* TiRuRhZn, film, in (110) orientation,, ~9 Å thick, outermost Rh replaced by Ir: DFT-HSE06 theoretical bandgap energy 0.00 eV
* BaSe2 [C2/c, #15]: TASK theoretical bandgap energy 1.11 eV
* Pt5Ni3Si8 [Pm, #6], neutral vacancy on the silicon sublattice (V_Si) (site 6 of 8), 32-atom simulation cell, with respect to the elemental phases: PET-OMAD-S (machine-learned potential) defect formation enthalpy ΔHf 1.18 eV
* MgSe2 [C2/m], (010) surface, 8.9 Å film: HISS+SOC ionization energy 5.63 eV
* SrCu3O4 [Pm-3n, #223], indium replacing copper (In_Cu), site fraction 1/12: vdW-DF-cx (remark: doubtful: it includes the strain energy of another functional's geometry) substitution energy E_sub -1.31 eV
* La3Mn2N5 [Immm, #71]: PET-OMat-S (machine-learned potential) (remark: not the ground state) isotropic shear modulus μ (Hill approximation) 72.06 GPa, Hill-averaged Young's modulus 183.0 GPa, Voigt-Reuss-Hill Poisson ratio ν_VRH 0.270, longitudinal sound velocity vl (polycrystalline) 5.746 km s⁻¹, speed of sound (shear waves, polycrystal) 3.226 km s⁻¹, Debye temperature (elastic) 440.2 K
* ErTiGe, (001) film, about 8 Å thick, with Gd for the outermost Er: DFT-r2SCAN net spin moment 2.66 μB per atom
* CoNi2Cu [P4/mmm], (110) surface, 5.2 Å film: HSE12s (remark: doubtful: the cells may be in different spin or electronic states, so their differences needn't come from the stated change) density of electronic states g(E) within roughly 0.2 eV on either side of the Fermi level 0.233 states/eV per atom, near-EF spin polarization 7.98 %, maximum local spin moment 2.299 μ_B